Simulation summary

Q: What does GFN1-xTB (tight binding) give for SnGe₆Si (R3)?
A: The DOS within ~0.4 eV of E_F is 0.311 states/eV per atom.

Task: estimate the r2SCAN result for a neutral tin-site vacancy (VSn) in Ca₃PtGa₃Sn₂ (P31m) (27-atom supercell).
Answer: DOS within ~0.4 eV of E_F 0.332 states/eV per atom

Task: estimate the r2SCAN result for a neutral platinum-site vacancy (VPt) (site 1 of 5) in WRhPt₁₄ (P4/mmm) (32-atom supercell).
Answer: DOS within ~0.4 eV of E_F 1.199 states/eV per atom

Task: estimate the PBEsol result for a nanosheet of TaSn₂S₄Se₂.
Answer: DOS within ~0.4 eV of E_F 0.271 states/eV per atom

Task: estimate the HSE06 result for Zr₅C₃Sn₂ (C2/m).
Answer: DOS within ~0.4 eV of E_F 0.247 states/eV per atom

Task: estimate the HSE12s result for Pd4Si (Fdd2).
Answer: DOS within ~0.4 eV of E_F 0.308 states/eV per atom

Task: estimate the PBEsol result for Ca₂Pt₃Cu (R-3m).
Answer: DOS within ~0.4 eV of E_F 0.506 states/eV per atom, Hill-averaged shear modulus G_H 57.98 GPa, E_VRH 151.8 GPa, elastic stiffness constant C11 238.5 GPa, elastic stiffness constant C12 101.8 GPa and elastic stiffness constant C13 75.97 GPa

Q: What does PBEsol give for barium-site lanthanum (LaBa) in BaYCu₂Ge₂ (P-3m1) (1/4 substitution)?
A: The DOS within ~0.4 eV of E_F is 0.428 states/eV per atom.

Q: What does r2SCAN give for a neutral magnesium-site vacancy (VMg) in Mg₂In₅Bi (Pbam) (32-atom supercell)?
A: The DOS within ~0.4 eV of E_F is 0.421 states/eV per atom.

Q: What does r2SCAN give for carbon-site sulfur (SC) (site 2 of 2) in TiMoC (R3m) (1/8 substitution)?
A: The DOS within ~0.4 eV of E_F is 0.678 states/eV per atom.

Q: What does LDA give for a neutral Al vacancy (4-fold site) in Ti2CoAl2 (I4mm) (25-atom cell)?
A: The DOS within ~0.4 eV of E_F is 0.892 states/eV per atom.

Task: estimate the r2SCAN+rVV10 result for a neutral Zr vacancy in Zr4FeGa (P4/mcc) (24-atom cell).
Answer: DOS within ~0.4 eV of E_F 1.078 states/eV per atom

Task: estimate the r2SCAN result for scandium-site yttrium (YSc) in Sc₂TiNbGe₂ (P-4m2) (1/8 substitution).
Answer: DOS within ~0.4 eV of E_F 0.690 states/eV per atom

Task: estimate the r2SCAN+D3(BJ)-ATM result for SnIn2GeP4 (Fmm2).
Answer: DOS within ~0.4 eV of E_F 0.123 states/eV per atom

Task: estimate the LDA result for Ir₂AuTe₄ (Fd-3m).
Answer: DOS within ~0.4 eV of E_F 0.401 states/eV per atom

Task: estimate the HSE12s result for a neutral copper-site vacancy (VCu) in YCu₄Ga₈ (C2/m) (26-atom supercell).
Answer: DOS within ~0.4 eV of E_F 0.251 states/eV per atom

Q: What does r2SCAN+D3(BJ)+SOC give for a neutral titanium-site vacancy (VTi) in YTi₂Rh₂ (I4/mmm) (25-atom supercell)?
A: The DOS within ~0.4 eV of E_F is 0.885 states/eV per atom.

Q: What does r2SCAN+D3(BJ)-ATM+SOC give for a neutral niobium-on-zirconium antisite (NbZr) in ZrNb₂N₃ (R32) (48-atom supercell)?
A: The DOS within ~0.4 eV of E_F is 0.320 states/eV per atom.

Q: What does PBEsol give for calcium-site platinum (PtCa) in infinite-layer CaCuO₂ (1/8 substitution)?
A: The DOS within ~0.4 eV of E_F is 0.326 states/eV per atom.

Q: What does r2SCAN+rVV10+SOC give for ζ-Cu₁₀Sn₃ (P6₃/m)?
A: The DOS within ~0.4 eV of E_F is 0.212 states/eV per atom.

Task: estimate the r2SCAN result for a neutral Fe-on-Sc antisite in ScTaFe4 (F-43m) (24-atom cell).
Answer: DOS within ~0.4 eV of E_F 0.558 states/eV per atom, spin polarization P close to the Fermi level -5.01 %, net spin magnetic moment per cell 34.27 Bohr magnetons and maximum atom-resolved spin moment 3.125 Bohr magnetons

Task: estimate the HSE06 result for a neutral nickel-site vacancy (VNi) in Rh₂NiGa₃ (P4/mmm) (24-atom supercell).
Answer: DOS within ~0.4 eV of E_F 0.279 states/eV per atom

Q: What does PBEsol give for aluminum-site cadmium (CdAl) (site 1 of 3) in LaScAl₄ (Pmma) (1/16 substitution)?
A: The DOS within ~0.4 eV of E_F is 0.605 states/eV per atom.

Task: estimate the PBEsol result for Zr substituting for Ta in ScTaRuIr (F-43m) (1 in 8).
Answer: DOS within ~0.4 eV of E_F 0.787 states/eV per atom